## Fe(110) on MgCO3(10−14) (calcite structure)
r2SCAN+rVV10 results
remark: this method failed a lab check: a work of adhesion's change between two substrates
work of separation: 0.660 J/m2
work of adhesion (limited to the metal's work of cohesion): 0.658 J/m2
contact angle θ: 140 °

## cubic Ag(100) grown on cubic LiF(100)
r2SCAN+rVV10 results
shortest film–substrate distance: 2.73 Å
interface dipole potential: 1.15 eV

## tetragonal TlSe(100)/tetragonal TlInSe2(100), lattice match 2
r2SCAN+rVV10 with HSE06 band edges results
valence-band offset (TlSe minus TlInSe2): 0.228 eV
conduction-band offset (TlSe minus TlInSe2): -0.198 eV

## Pbcn Mo2C(010) on P63mc GaN(10-10)
r2SCAN+rVV10 with HSE06 band edges results
remark: this method failed a lab check: a barrier's change between two metals on one substrate
n-type SBH: 0.699 eV
p-type SBH: 2.50 eV

## W(110) (Im-3m) grown on monoclinic SrAl4O7(001)
r2SCAN+rVV10 results
shortest film–substrate distance: 2.12 Å
interface dipole potential: 1.72 eV

## cubic NaCl(110) grown on tetragonal Ga2Te5(101), lattice match 2
r2SCAN+rVV10 results
work of separation: 0.388 J/m2
shortest film–substrate distance: 2.45 Å
interface dipole potential: -1.21 eV

## cubic LiBr(100)/rhombohedral La2GeI2(0001)
r2SCAN+rVV10 with HSE06 band edges results
valence-band offset (LiBr minus La2GeI2): -1.76 eV
conduction-band offset (LiBr minus La2GeI2): 3.74 eV

## cubic LiF(100) grown on cubic InP(110)
r2SCAN+rVV10 results
work of separation: 0.224 J/m2
shortest film–substrate distance: 2.32 Å
interface dipole potential: -1.32 eV

## GaAs0.3125Sb0.6875/GaAs on In0.235Ga0.765As(001)
HSE06+SOC results
conduction-band offset (GaAs minus GaAs0.3125Sb0.6875): -0.345 eV
valence-band offset (GaAs0.3125Sb0.6875 minus GaAs): 0.661 eV
computed band gap Eg of GaAs0.3125Sb0.6875: 0.730 eV
computed band gap Eg of GaAs: 1.05 eV

## Ti2Ta2AlC3 (P63/mmc)
r2SCAN results
remark: the crystal is unstable
energy liberated by reaction with solid Al: 0.41 eV per Al atom

## cubic CdSe(110) grown on tetragonal AgGaS2(101)
r2SCAN+rVV10 results
work of separation: 0.650 J/m2
shortest film–substrate distance: 2.37 Å
interface dipole potential: -0.300 eV

## Be1 Ga2 P4 Sn1 (P-42m, tetragonal)
r2SCAN results
computed energy gap: 1.1 eV

## As3 Ru1 Y4(211) slab (Pm-3m, cubic)
r2SCAN results
remark: perhaps lowered by a distortion
specific surface energy: 1.0 J/m2

## hexagonal VB2(10-11) grown on cubic LaPd3(111), lattice match 2
r2SCAN+rVV10 results
work of separation: 2.55 J/m2
shortest film–substrate distance: 2.13 Å
contact potential across the interface: 1.06 eV

## HfO2(100) (Pca2_1)/tetragonal Zr3GeO8(001)
r2SCAN+rVV10 with HSE06 band edges results
valence-band offset (HfO2 minus Zr3GeO8): 0.218 eV
conduction-band offset (HfO2 minus Zr3GeO8): 0.544 eV

## Cd0.875Zn0.125Se/Zn0.25Mg0.75Se0.75Te0.25 interface, coherently strained to (001)-oriented Zn0.25Cd0.75Se
HSE06+SOC results
conduction-band offset (Zn0.25Mg0.75Se0.75Te0.25 minus Cd0.875Zn0.125Se): 1.03 eV
valence-band offset (Cd0.875Zn0.125Se minus Zn0.25Mg0.75Se0.75Te0.25): 0.143 eV
computed band gap Eg of Cd0.875Zn0.125Se: 1.44 eV
computed band gap Eg of Zn0.25Mg0.75Se0.75Te0.25: 2.61 eV